Simulation summary

| compound | space group | case | functional | remark | energy relative to the unstrained cell [meV/atom] | mean in-plane stress, positive in tension [GPa] |
|---|---|---|---|---|---|---|
| intermetallic TaAu$_5$ | C2/m | +3% biaxial strain in (001), no Poisson relaxation | EAM (force field) | doubtful: it relaxed to a cell whose proportions differ from the given one's by over 8% | 28.34 | 7.930 |